DFT results

Ga dangling bond (backed by three N) with added F near the interface of SiO2 on the polar faces of Al0.25Ga0.75N, 0.5 Å into the Al0.25Ga0.75N from interface 1, the metal face, (0001), of Al0.25Ga0.75N against SiO2 by r2SCAN (remark: one site in one model; the site was built around H, so may be tight; a lower structure may be missing; the passivant doesn't stay bonded at the defect; the defect moves or rebonds away from this site; not checked against measurements) → binding energy (positive if bound) relative to interstitial F 4.8 Å into the Al0.25Ga0.75N (Fermi level at the VBM of Al0.25Ga0.75N) 3.01 eV, binding energy (positive if bound) relative to interstitial F 4.8 Å into the Al0.25Ga0.75N (Fermi level at mid-gap of Al0.25Ga0.75N) 4.11 eV, binding energy (positive if bound) relative to interstitial F 4.8 Å into the Al0.25Ga0.75N (Fermi level at the CBM of Al0.25Ga0.75N) 3.66 eV
amorphous In-Ga-Zn-O (In:Ga:Zn = 1:3:6), O atom (bonded to 1 In, 1 Ga and 2 Zn at 1.81 to 2.49 Å), defect-free, quenched sample 4 by LAK on r2SCAN geometries (remark: such values missed their lab check; a learned potential made the glass) → NQCC C_Q for ¹⁷O -2.06 MHz
one Ni atom on free-standing nanoporous graphene with a pore made by removing one carbon hexagon, its 6 rim atoms replaced by O, where it lands by r2SCAN+rVV10 → Ni Bader charge 0.29 e, local magnetic moment on the Ni atom from Hirshfeld partitioning 0.00 μB, net spin moment 0 μB, minimum Ni–C separation 1.87 angstrom
ZrO2 in the monoclinic P21/c phase, Al substituting on 6.25% of cation sites and F on 3.12% of anion sites, stress-free, one quasi-random Zr30Al2O62F2 cell by r2SCAN+rVV10 (remark: not checked against measurements) → arithmetic mean of the Voigt and Reuss bulk moduli 202 GPa, shear modulus G (VRH) 84 GPa
gaseous IrF6 by r2SCAN-D4//PBE0-D3(BJ) → ΔE(BS doublet − quartet) 44.0 kJ mol⁻¹
gallium-doped wurtzite Al0.75Sc0.25N (8.33% of cation sites), (0001) film at 0% biaxial strain, one quasi-random Al32Sc12Ga4N48 cell by r2SCAN+rVV10 → cell volume normalized per cation site 22.62 Å³, c-to-a ratio 1.559, mean internal coordinate u 0.3895, in-plane film stress, averaged over the two in-plane directions (tensile > 0) 0.0 GPa
bare Cu(111), HfCl4 adsorbed on a full inhibitor layer of acetic acid (bound by AcOH → C2H3O2* + ½ H2; 6.7 per nm²), less one molecule per cell,, 1.48 nm² cell by transition-state theory on rev-vdW-DF2//r2SCAN+rVV10 (remark: not checked against measurements; the inhibitors move aside, over an unknown barrier; with estimated vibrations) → Arrhenius activation energy for molecular desorption (250 °C) 1.76 eV, lg(k_des/s⁻¹), molecular desorption, T = 150 °C -4.2, lg(k_des/s⁻¹), molecular desorption, T = 250 °C -0.1, lg(k_des/s⁻¹), molecular desorption, T = 350 °C 2.6
TS for the homogeneous vapor-phase exchange of ligands that converts MoO2F2 and AlH(CH3)2 into MoH(O)2F and Al(CH3)2F, singlet path, step 2 of 2 by ωB97X-D3(BJ) → Mo–F distance (bond broken in the reaction) 2.32 angstrom, molybdenum-fluorine bond order from Mayer analysis for the bond that the reaction breaks 0.20, Al–H distance (bond broken in the reaction) 2.54 angstrom, aluminum-hydrogen bond order from Mayer analysis for the bond that the reaction breaks 0.04, r_Mo–H (bond formed during the reaction) 1.72 angstrom, Mayer bond order of the Mo–H bond formed in the reaction 0.91
a-InGaZnO4 at a low density of 4.75 g/cm³, O atom (bonded to 3 In; to 3 In and 1 Zn without the defect; 2.72 Å from the defect) at an O vacancy holding one H (charge -1; as H on metal; the missing O was bonded to 1 In, 2 Ga and 1 Zn; nearest metals Ga at 1.9 Å, Ga at 2.2 Å, In at 2.3 Å, Ga at 2.9 Å and Zn at 3.0 Å) by r2SCAN (remark: such values missed their lab check; a learned potential made the glass; metals trap two of the electrons, and in HSE06 such forms are almost never as stable as charge +1) → NQCC C_Q for ¹⁷O -2.73 MHz, asymmetry parameter η of the electric field gradient tensor 0.67
wurtzite-type AlN with lithium substituted on 4.17% and tantalum on 4.17% of the cation sites, stress-free, one quasi-random Al44Li2Ta2N48 cell by r2SCAN+rVV10 → volumetric mass density 3.668 g/cm3, effective polar phonon frequency perpendicular to the c axis 654 cm-1, effective frequency of polar phonons polarised along c 576 cm-1
amorphous Al2O3 with a surface F density of 7.2 nm⁻², (dimethylamino)trimethylsilane adsorbed, 1.11 nm² cell, gas at 10 Pa by transition-state theory on rev-vdW-DF2//r2SCAN+rVV10 (remark: not checked against measurements; one patch of a glass that a learned potential made; the slab has a lower form) → log10 of the equilibrium fractional coverage by the intact molecule at 250 °C, ignoring reactions -0.3
gas-phase reaction SiCl3F → SiCl2F + Cl by ωB97M-V//PBE0-D3(BJ) → reaction enthalpy at 298 K 475.1 kJ mol⁻¹
reaction Ir(EtCp)(chd)* → Ir(chd)* + (EtCp)* on Ir(111), chd: 1,3-cyclohexadiene by harmonic transition-state theory on rev-vdW-DF2 (remark: this method missed its lab check on barriers; DFT didn't follow the whole path; the saddle is mainly another motion than the bond's breaking) → log10 k_f(200 °C) in s⁻¹ 9.3, log10 k_f(300 °C) in s⁻¹ 9.9, log10 k_f(400 °C) in s⁻¹ 10.4, common logarithm of the rate constant of the back reaction in s⁻¹ per site, at 300 °C and unit coverages -15.7, log₁₀ of the surface reaction probability per collision from the gas phase at 300 °C 0.0
hydrogenated amorphous silicon carbonitride (a-SiCN:H, 39 at.% H, Si36N22C28H54 cell), one He atom, at one cell's bottleneck, centred 2.11 Å from the nearest atom of the undisturbed glass, closest contact He to H 2.24 Å, at the transition state by r2SCAN+rVV10 (remark: the glass is a bond-switching model) → helium partial charge from Bader analysis -0.02 e, Δr_max of the host atoms 0.14 angstrom, E_strain (glass) 0.01 eV
asymmetric 26.5° grain boundary (7 -12 4)/(-13 -6 2) (Σ19) in CsCl-type NiAl by r2SCAN → distance from the center of the largest interstitial hole to the nearest nucleus 2.19 angstrom
4H-SiC, titanium on the silicon site, 4H polytype, charge -1, spin 1/2, on the quasi-cubic site of Si, about C1 symmetry, nucleus: Si with 4 C at 1.83 to 1.90 Å, 3.13 Å from the atom with the most spin by DD-PBE0 on HSE06 geometries (remark: not fully relaxed; sensitive to the k-mesh) → net spin within the atom's Voronoi cell 0.009 electrons
Si(111), with one OH on each top Si atom, recoil ejection of Si(OH) from the surface, kick along the outward normal to the group Si(OH) as a whole, which has 3 Si-Si bonds to the surface and whose Si lies 2.15 Å below the highest atom, 1.15 nm² cell at 0 K by r2SCAN molecular dynamics (remark: this method missed its lab check on differences between elements' cohesive energies; may be off, as the trajectory didn't conserve energy well; the threshold for a recoil of one of its atoms alone could be quite different) → recoil energy threshold 7.53 eV, threshold recoil energy as a multiple of the removal energy without relaxation 1.23
zincite (ZnO), nitrogen on the oxygen site by r2SCAN with HSE06 band edges (remark: this method missed its lab check on levels) → no-phonon line energy for hole trapping by the defect in charge state -1 1.57 eV, relaxation energy for hole capture in charge state -1 0.41 eV, mean phonon energy ħω for hole capture at q = -1 46 meV, lower limit on the Huang–Rhys factor for hole capture by a center of charge -1 9.0, classical NMP hole-capture barrier (initial charge state -1) 0.81 eV, emission FWHM at 300 K for hole capture in charge state -1 0.38 eV
gas-phase protolysis CoCp2 + N2H4 → Co(NH2NH)Cp + CpH by ωB97M-V//ωB97X-D3(BJ) → κ_Eck at 100 °C for the highest-lying TS 1.3, κ_Eck at 200 °C for the highest-lying TS 1.2, κ_Eck at 300 °C for the highest-lying TS 1.1, κ_Eck at 400 °C for the highest-lying TS 1.1
Si-doped GaN (P63mc, 1.39% of N sites substituted, 6.1×10²⁰ cm⁻³), periodic array of neutral dopants, at the undoped r2SCAN lattice, no spin-orbit coupling by r2SCAN (remark: not checked against measurements; the valence band edge is ill-defined) → calculated mean energy of the minority-spin in-gap impurity band above the valence band maximum 0.88 eV, calculated E_min − E_V for the minority-spin impurity band in the band gap 0.65 eV, calculated height of the minority-spin in-gap dopant band top above the VB edge 1.05 eV, fractional occupancy of the in-gap impurity band in the minority-spin channel 67 %, projection of the spin-down (minority) in-gap impurity band onto the Si atom 22 %, weight of the minority-spin in-gap impurity band on the neighbors of Si 27 %
gas-phase dissociative electron attachment e⁻ + Rh(thd) → Rh⁻ + thd, thd: 2,2,6,6-tetramethyl-3,5-heptanedionato by ωB97M-V//ωB97X-D3(BJ) (remark: not checked against measurements; a ground state's spin is unsure; spin-contaminated; an atom's spin-orbit lowering may be too small) → thermochemical threshold at 0 K 2.53 eV
zinc-blende GaP, boron on the phosphorus site, charge -2, no free-carrier scattering, 1e20 defects/cm³, 300 K, relaxation-time approximation by HSE06 (partly with r2SCAN force constants) + T-matrix and Boltzmann transport (remark: the same calculation in r2SCAN missed its lab check on dopants that give free carriers; the defect's scattering is probably a little low) → phonon frequency at 50% cumulative lattice thermal conductivity 1.9 THz, cutoff phonon mean free path for 50% accumulation of κ_lat 900 nm
Ti substituting for Rh at the Σ5 (310)[001] symmetric tilt grain boundary in CsCl-type RhAl, one solute atom per 0.84 nm² by r2SCAN (remark: not checked against measurements) → Rice-Wang change in work of separation per solute atom, solute at its most stable site on either fracture surface (negative if embrittling) -0.10 eV, change in the Griffith work of interfacial separation due to the solute (most stable site on either fracture surface) -0.02 J m⁻², surface segregation energy from a substitutional site in bulk RhAl, solute at its most stable site on either fracture surface (negative if bound) -1.57 eV
2H-phase WSe2 (P63/mmc) with 12.5% substitution of Nb for W (dopant density 2.0×10²¹ cm⁻³), bulk layered crystal, periodic array of neutral dopants, at the undoped r2SCAN+rVV10 lattice, no spin-orbit coupling by r2SCAN on r2SCAN+rVV10 geometries (remark: the same calculation in HSE06 missed its lab check) → calculated bandgap shift of the undoped host with the same number of holes and a uniform compensating background 0.015 eV